{"formula": "CdI2-type magnesium iodide", "case": "+2.4% biaxial strain in the (0001) plane", "xc": "GW (G0W0@PBE)", "calculated min. direct gap [eV]": 4.939}